| Compound | Case | Method | Remark | Lower limit of the common logarithm of the Mo(110)-to-Si3N4 uptake-rate ratio at 150 °C | Lower limit of the common logarithm of the Mo(110)-to-Si3N4 uptake-rate ratio at 250 °C | Lower limit of the common logarithm of the Mo(110)-to-Si3N4 uptake-rate ratio at 350 °C | Upper estimate of log10 of the uptake rate on Mo(110) relative to Si3N4 at 150 °C | Upper estimate of log10 of the uptake rate on Mo(110) relative to Si3N4 at 250 °C | Upper estimate of log10 of the uptake rate on Mo(110) relative to Si3N4 at 350 °C |
|---|---|---|---|---|---|---|---|---|---|
| bare Mo(110) versus amorphous Si3N4 with 4.3 NH2 and 4.3 NH per nm² | initial uptake of Mo(C6H6)2 after the inhibitor aniline (100 Pa; a layer with a one-molecule gap in each cell wherever it stays), precursor at 10 Pa | transition-state theory on optB88-vdW//r²SCAN+rVV10 (no better than guessing on published processes) | r2SCAN+rVV10 missed its lab check on sticking probabilities; first steps on ideal surfaces, not a film's selectivity; one patch of a glass that a learned potential made; the limits are for a further step that takes 1 s or no time; the slab has a lower form; this approach missed its lab check on selectivity; uptake on Si3N4 may be too low | 15.0 | 13.1 | 11.8 | 17.5 | 15.0 | 13.3 |